{"formula": "MgZnPI", "case": "sheet, +3% uniaxial strain in its plane, at right angles to a shortest lattice vector", "xc": "TPSS", "remark": "doubtful", "ionization energy [eV]": 3.01}